{"compound": "Ca2Ag3InAl4", "space_group": "P-4m2", "method": "r²SCAN", "ħω_p (intraband, unscreened) [eV]": 5.75, "smallest principal Drude plasma energy ħω_p [eV]": 5.15, "lowest plasmon energy [eV]": 11.83, "localised surface plasmon Q factor (−ε_1/ε_2) for 633 nm light": 0.28, "α_s (opaque sample) [%]": 33, "daylight transmission at 10 nm thickness [%]": 31}
{"compound": "monoclinic HfZr2Sn4Sb2", "space_group": "C2", "method": "r²SCAN", "ħω_p (intraband, unscreened) [eV]": 3.87, "smallest principal Drude plasma energy ħω_p [eV]": 3.80, "lowest plasmon energy [eV]": 15.93, "α_s (opaque sample) [%]": 39, "daylight transmission at 10 nm thickness [%]": 14, "bandwidth of hyperbolic dispersion [eV]": 0.00}
{"compound": "Sc5Pd9Si7", "space_group": "P-6", "method": "r²SCAN", "ħω_p (intraband, unscreened) [eV]": 1.36, "smallest principal Drude plasma energy ħω_p [eV]": 1.24, "lowest plasmon energy [eV]": 17.23, "α_s (opaque sample) [%]": 45, "daylight transmission at 10 nm thickness [%]": 24, "bandwidth of hyperbolic dispersion [eV]": 0.00}
{"compound": "tetragonal BaRh2In2", "space_group": "I4/mmm", "method": "r²SCAN", "ħω_p (intraband, unscreened) [eV]": 2.20, "lowest plasmon energy [eV]": 10.93, "localised surface plasmon Q factor (−ε_1/ε_2) for 633 nm light": 0.43, "α_s (opaque sample) [%]": 40, "daylight transmission at 10 nm thickness [%]": 32, "bandwidth of hyperbolic dispersion [eV]": 0.00}
{"compound": "Cu5Sn", "space_group": "C2/m", "method": "r²SCAN", "ħω_p (intraband, unscreened) [eV]": 8.11, "smallest principal Drude plasma energy ħω_p [eV]": 7.77, "lowest plasmon energy [eV]": 15.11, "localised surface plasmon Q factor (−ε_1/ε_2) for 633 nm light": 0.81, "α_s (opaque sample) [%]": 24, "daylight transmission at 10 nm thickness [%]": 32}
{"compound": "orthorhombic Hf2IrPd", "space_group": "Cmcm", "method": "r²SCAN", "ħω_p (intraband, unscreened) [eV]": 3.79, "smallest principal Drude plasma energy ħω_p [eV]": 2.26, "lowest plasmon energy [eV]": 13.98, "α_s (opaque sample) [%]": 45, "daylight transmission at 10 nm thickness [%]": 30, "bandwidth of hyperbolic dispersion [eV]": 0.00}
{"compound": "tetragonal ScCo2P2", "space_group": "P4/nmm", "method": "r²SCAN", "ħω_p (intraband, unscreened) [eV]": 4.24, "smallest principal Drude plasma energy ħω_p [eV]": 3.16, "lowest plasmon energy [eV]": 20.68, "α_s (opaque sample) [%]": 48, "daylight transmission at 10 nm thickness [%]": 25, "bandwidth of hyperbolic dispersion [eV]": 0.00}
{"compound": "ZrZnGe", "space_group": "I4/mmm", "method": "r²SCAN", "ħω_p (intraband, unscreened) [eV]": 4.16, "smallest principal Drude plasma energy ħω_p [eV]": 3.09, "lowest plasmon energy [eV]": 16.76, "α_s (opaque sample) [%]": 48, "daylight transmission at 10 nm thickness [%]": 26, "bandwidth of hyperbolic dispersion [eV]": 0.00}
{"compound": "1T-CoSe2", "method": "r2SCAN+rVV10", "ħω_p (intraband, unscreened) [eV]": 4.36, "smallest principal Drude plasma energy ħω_p [eV]": 3.20, "lowest plasmon energy [eV]": 6.35, "α_s (opaque sample) [%]": 45, "daylight transmission at 10 nm thickness [%]": 29, "bandwidth of hyperbolic dispersion [eV]": 0.00}
{"compound": "orthorhombic CuPd2Se2", "space_group": "Ibam", "method": "r²SCAN", "ħω_p (intraband, unscreened) [eV]": 3.35, "smallest principal Drude plasma energy ħω_p [eV]": 2.49, "lowest plasmon energy [eV]": 17.34, "localised surface plasmon Q factor (−ε_1/ε_2) for 633 nm light": 0.32, "α_s (opaque sample) [%]": 42, "daylight transmission at 10 nm thickness [%]": 39}
{"compound": "cubic HfCo4Zn", "space_group": "F-43m", "method": "r²SCAN", "ħω_p (intraband, unscreened) [eV]": 3.79, "lowest plasmon energy [eV]": 16.11, "localised surface plasmon Q factor (−ε_1/ε_2) for 633 nm light": 0.20, "α_s (opaque sample) [%]": 37, "daylight transmission at 10 nm thickness [%]": 23, "average interband ε₂ between 800 and 2500 nm": 56}
{"compound": "MgCu2Si2", "space_group": "I4/mmm", "method": "r²SCAN", "ħω_p (intraband, unscreened) [eV]": 6.45, "smallest principal Drude plasma energy ħω_p [eV]": 6.32, "lowest plasmon energy [eV]": 16.85, "α_s (opaque sample) [%]": 40, "daylight transmission at 10 nm thickness [%]": 28, "bandwidth of hyperbolic dispersion [eV]": 0.00}